Calculated properties

Calculations on U₃Si₂C₂ (I4/mmm, No. 139) with optB88-vdW (remark: doubtful: it includes the strain energy of another functional's geometry) yield a heat of formation of -0.29 eV per atom.

With HSE03, we obtain for wurtzite MgTe (P63mc) a calculated lowest direct bandgap of 3.112 eV and a directional harmonic mean hole mass ⟨1/mh*⟩⁻¹ of 0.471 mₑ. Experimentally, MgTe (P63mc) has a band gap of 3.49 eV (β, wurtzite, direct).

Calculations on Cr₂MoZn₁₂ (I4/m, No. 87) with DFT-PBEsol yield a N(E) within ~0.4 eV of EF of 0.502 states/eV per atom, a degree of spin polarisation around EF of -12.01 % and a largest local magnetic moment (spin contribution) of 3.161 Bohr magnetons.

Calculations on carbon disulfide (CS₂) (Pa3̄, No. 205) (at 1.5 GPa) with r2SCAN+D3(BJ) yield a calculated lowest direct bandgap of 3.248 eV.

With r2SCAN+D3(BJ), we obtain for arsenic triselenide (As₂Se₃) (C2/m, No. 12) (-2% strain applied along the [010] axis) an energy relative to the unstrained structure of 2.953 meV atom⁻¹ and a uniaxial stress σ (positive in tension) of -1.970 GPa.

With hybrid DFT (HSE06), we obtain for Cs₂CdSi (Cmcm, No. 63) (remark: doubtful: it includes the strain energy of another functional's geometry) a heat of formation of 0.02 eV per atom.

Calculations on Ta₂CrFe (P4₂/mmc, No. 131) with PBEsol+SOC yield a calculated band-gap energy of 0.00 eV.

With DFT-PBEsol, we obtain for LiCd2AlTe4 (I-42m) a Debye temperature from elastic constants of 171.5 K.

With PBEsol+D3(BJ), we obtain for Pb₃Hg₄Se₂Te₅ (R3m, No. 160) a directional harmonic mean hole mass ⟨1/mh*⟩⁻¹ of 0.181 mₑ.

Calculations on Cs2Sr2PAs (P4mm) (-2.25% biaxial strain in the (001) plane, other dimensions held) with DFT (r2SCAN) yield a calculated lowest direct bandgap of 1.810 eV.

With WC, we obtain for NaLiSc₂S₄ (P3m1, No. 156) (ε_biax = -3% in the (0001) plane) a calculated band-gap energy of 1.13 eV.

Calculations on Ge6SSe4Te (Cm) with vdW-DF-cx (remark: doubtful: it includes the strain energy of another functional's geometry) yield a heat of formation of -0.26 eV per atom.